When RuF5 + SiH2Cl2 → RuClF4 + SiH2ClF (gas-phase ligand exchange) is calculated with ωB97M-V//ωB97X-D3(BJ), the quantum tunnelling correction factor at 100 °C from the Eckart model for the highest transition state is 1, the quantum tunnelling correction factor at 200 °C from the Eckart model for the highest transition state is 1, the quantum tunnelling correction factor at 300 °C from the Eckart model for the highest transition state is 1 and the quantum tunnelling correction factor at 400 °C from the Eckart model for the highest transition state is 1.
We ran harmonic transition-state theory on r2SCAN+rVV10//rev-vdW-DF2 on AlF3* → AlF2* + F* on the Al-terminated Al3Ti(110) surface (remark: the same calculation in rev-vdW-DF2 missed its lab check on barriers) and found that its log10 of the rate constant of the forward reaction in s⁻¹ at 200 °C is 5.0, its log10 of the rate constant of the forward reaction in s⁻¹ at 300 °C is 6.4, its log10 of the rate constant of the forward reaction in s⁻¹ at 400 °C is 7.5, its log10 of the reverse rate coefficient in s⁻¹ per surface site at 300 °C, for unit coverages of the reacting species is 11.0 and its log10 of the reactive sticking probability at 300 °C is 0.0.
When the reaction SiMe2(NMe2)2 → SiMe2(NMe2)* + NMe2* (SiMe2(NMe2)2 = bis(dimethylamino)dimethylsilane) on amorphous Al2O3 with 7.2 OH/nm² (1.11 nm² surface unit cell, gas-phase pressure of 10 Pa) is calculated with transition-state theory on rev-vdW-DF2//r2SCAN+rVV10 (remark: this method missed its lab check on sticking probabilities; a product has no bond to the surface, and might desorb; one patch of a glass that a learned potential made; other bonds change too; the product can fall back, so it assumes a further step that takes 1 s; the saddle covers only part of the step; the slab has a lower form; with estimated vibrations), the log10 of the site-normalized net reaction rate in s⁻¹ at 150 °C, with competing channels neglected is -11.9, the log10 of the site-normalized net reaction rate in s⁻¹ at 250 °C, with competing channels neglected is -10.6, the log10 of the site-normalized net reaction rate in s⁻¹ at 350 °C, with competing channels neglected is -9.8 and the log10 of the site-normalized net reaction rate in s⁻¹ at 450 °C, with competing channels neglected is -9.8.
When Hf2InC MAX phase (P63/mmc) (r2SCAN structure) is calculated with DFT-PBEsol, the ⟨vF⟩ is 6.80 ×10⁵ m/s.
We ran ωB97M-V//ωB97X-D3(BJ) on the gas-phase dissociative ionization e⁻ + La(NH2)2 → La(NH2)⁺ + NH2 + 2 e⁻ (remark: not checked against measurements) and found that its 0 K thermochemical threshold energy is 9.07 eV.
When a surface Ru atom (bonded to 9 Ru, and to O and C of the adsorbate; level with the adsorbate-free surface's top heavy atom; one of 2 alike) beside the adsorbed product of the step W(CO)5* → W(CO)4* + CO* (earlier: W(CO)6 dissociates at its bond to CO) on pristine Ru(0001) (surface coverage 0.99 nm⁻²) is calculated with RPBE ΔSCF on r2SCAN+rVV10 geometries (remark: its lab check passed, but had no case like this; the product may have lower forms), the BE(Ru 3d5/2) relative to the Fermi edge with single-line experimental calibration is 279.81 eV and the ΔBE(Ru 3d5/2) vs. the substrate peak is -0.18 eV.
When the reaction WH2(Cp)* → WH(Cp)* + H* on W(110) is calculated with harmonic transition-state theory on RPBE//rev-vdW-DF2, the log10 of the rate constant of the forward reaction in s⁻¹ at 200 °C is 10.4, the log10 of the rate constant of the forward reaction in s⁻¹ at 300 °C is 10.8, the log10 of the rate constant of the forward reaction in s⁻¹ at 400 °C is 11.1 and the log10 of the reverse rate coefficient in s⁻¹ per surface site at 300 °C, for unit coverages of the reacting species is 10.0.
We ran B2GP-PLYP-D3(BJ)//ωB97X-D3(BJ) on the gas-phase ion-pair formation e⁻ + SnMe2Br2 → SnMe2Br⁺ + Br⁻ + e⁻ (remark: not checked against measurements) and found that its 0 K thermochemical threshold energy is 7.12 eV.
When an O atom (bonded to 2 Ga and 1 Zn; to 1 In and 2 Ga without the defect; 2.89 Å from the defect) at interstitial H (charge -1; as a hydroxyl; nearest metals Zn at 2.5 Å, In at 2.5 Å, In at 2.6 Å, Zn at 2.6 Å and In at 3.6 Å) in a-InGaZnO4 at a low density of 5.24 g/cm³ is calculated with DFT (r2SCAN) (remark: not checked against measurements; a learned potential made the glass; metals trap two of the electrons, and in HSE06 such forms are almost never as stable as charge +1; includes a lasting rearrangement of the glass; without the cell's charged background, about 0.2 eV higher per unit of positive charge; with the core hole its sign may differ), the ΔEB(O 1s, initial state) with respect to the pristine-film O average is 0.34 eV and the O 1s binding energy shift without final-state effects, relative to the same atom in the absence of the defect is -0.17 eV.
When the gas-phase EI fragmentation pathway GaF3(C2H4) + e⁻ → [GaF3]⁺ + C2H4 + 2e⁻ is calculated with PBE0-D3(BJ)//ωB97X-D3(BJ) (remark: not checked against measurements), the 0 K thermochemical threshold energy is 14.37 eV.
When an O atom (bonded to 1 H at 0.97 Å and 2 Hf at 2.19 Å; bonded to the added H; 0.7 Å into the monoclinic HfO2 from the interface) at an O vacancy with added 2 H (charge +4; 1.6 Å into the monoclinic HfO2 from the interface) in a stack of amorphous SiO2 with a monoclinic HfO2(001) overlayer is calculated with HSE06 ΔSCF (remark: atoms' shifts narrowly missed their lab check; one small model of the interface; the passivant doesn't stay bonded at the defect), the O 1s chemical shift relative to the same atom in the absence of the defect is 3.74 eV.
We ran RPBE ΔSCF on r2SCAN+rVV10 geometries on a P atom (bonded to 3 Cl, and to Ru of the surface) of intact adsorbed PCl3 on clean RuAl(110) slab (surface coverage 1.00 nm⁻²) (remark: its lab check passed, but had no case like this; at best metastable, as a reacted form is lower) and found that its BE(P 2p3/2) relative to the Fermi edge with single-line experimental calibration is 131.46 eV.
When Ti(HBr)(NH2)Br2* → Ti(NH2)Br2* + HBr* on N/Ti-terminated TiN(100) is calculated with r2SCAN+rVV10//rev-vdW-DF2 (remark: the same calculation in rev-vdW-DF2 missed its lab check; freeing the products takes more than this barrier; only an estimate, as no saddle converged; a reactant or product has no intact minimum), the activation energy from the adsorbed reactant is 0.27 eV.
We ran CCSD(T)//PBE0-D3(BJ) on the gas-phase reaction HfCp(NMe2)3 → Hf(NMe2)3 + Cp (remark: not checked against measurements) and found that its bond dissociation enthalpy (BDE) at 298 K is 426.4 kJ mol⁻¹.
We ran RPBE on an O vacancy near the interface of amorphous Al2O3 on amorphous InGa3Zn2O8 (0.7 Å into the amorphous Al2O3 from interface 1, total charge 0, reaction: the O vacancy + H2 → 2 H on its cations) (remark: one path at one site in one model; not checked against measurements) and found that its back-reaction barrier, Eb,rev is 1.93 eV.
We ran transition-state theory on HSE06-D3(BJ)//r2SCAN+rVV10 on the etch step (*N)2(*NH)HfF + H2O(g) → (*N)2HfF(OH)···*NH2 (H2O adding across the Hf-N back bond (to *NH); Hf in place of the reacting Si atom; the site also has a dative bond to *NH) on (0001) face of beta-Si3N4 carrying 6.0 NH2 and 6.0 NH groups per square nanometer (simulation box with 1.50 nm² in-plane area) (remark: r2SCAN+rVV10 missed its lab check on barriers) and found that its decadic logarithm of the barrier-crossing frequency per vacant site in s⁻¹ from the gas at 1 Torr and 25 °C is 4.2, its decadic logarithm of the barrier-crossing frequency per vacant site in s⁻¹ from the gas at 1 Torr and 250 °C is 3.0, its decadic logarithm of the barrier-crossing frequency per vacant site in s⁻¹ from the gas at 1 Torr and 600 °C is 2.5, its log10 of the rate constant in s⁻¹ for reaction from the adsorbed state at 25 °C is 5.9, its log10 of the rate constant in s⁻¹ for reaction from the adsorbed state at 250 °C is 9.0 and its log10 of the rate constant in s⁻¹ for reaction from the adsorbed state at 600 °C is 10.7.
When the gas-phase reaction Ti(SH)4 → Ti(SH)3 + SH is calculated with CCSD(T)//PBE0-D3(BJ) (remark: not checked against measurements), the bond dissociation enthalpy (BDE) at 298 K is 307.7 kJ mol⁻¹.
We ran r2SCAN+rVV10 on the reaction Al* + 3 F* + CH3CN(g) → Al vacancy + AlF3(CH3CN)(g) at a top Al atom (originally bonded to 5 F) on 5-coordinate surface site on α-AlF3(01-12) (periodic surface cell, 1.92 nm² in area) (remark: not checked against measurements) and found that its overall reaction energy per atom removed is 4.20 eV.
We ran RPBE//rev-vdW-DF2 on the surface reaction CO2* → CO* + O* on the Ni-terminated δ-Ni2Si(100) surface (axes b < a < c) (remark: the reactant is unbound in this method, so this means little) and found that its activation energy from the adsorbed reactant is 0.59 eV.
When Os_Zr in monoclinic ZrO2 (total magnetization (μB): 2 for q = +2, 3 for q = +1) is calculated with hybrid DFT (HSE06) (remark: a lower electronic state was found; the carrier changes its orbital on the way; from an extrapolated curve; such barriers missed their lab check, and real ones can be far lower), the ΔEb for electron capture, q = +2 (classical, from potential energy curves along the configuration coordinate) is 1.34 eV.
We ran r2SCAN+rVV10 on rutile TiO2 with 4 Ti replaced by Si in a supercell of 8 formula units (one SQS realization, zero-stress geometry, s.g. Cm) (remark: not checked against measurements) and found that its effective coordination number of Si is 5.8, its max. Si displacement from ideal site is 0.13 angstrom and its max. O displacement from ideal site is 0.20 angstrom.
We ran DFT-PBEsol on Mo/Mo(110), single adatom at a close-packed step with alternating Mo and Ni edge atoms (remark: the same calculation in r2SCAN+rVV10 missed its lab check on barriers; the adatom is metastable, as it's lower once it enters or rearranges the surface; the added element's arrangement is assumed) and found that its upper-terrace diffusion barrier (hopping) is 0.700 eV, its Ed for hopping along the lower side of the step edge is 0.685 eV, its interlayer hopping barrier Ea, upper step edge → lower terrace is 1.232 eV, its Ehrlich–Schwoebel barrier for hopping (step-descent saddle energy minus terrace saddle energy) is 1.062 eV, its push-out barrier for step descent, from the upper edge is 0.182 eV and its Ehrlich–Schwoebel barrier for exchange (step-descent saddle energy minus terrace saddle energy) is 0.012 eV.
We ran B2GP-PLYP-D3(BJ)//ωB97X-D3(BJ) on gaseous Os(OH)2 (name: dihydroxoosmium) (remark: not checked against measurements) and found that its anion vertical detachment energy is 2.21 eV.
We ran rev-vdW-DF2 on cyclo[C(CHCH2)CHCHCHCH](ads) + O(ads) → cyclo[C(CHCH)CHCHCHCH](ads) + OH(ads) on Co(0001) (remark: this method missed its lab check) and found that its barrier height from the separately adsorbed reactants is 1.09 eV.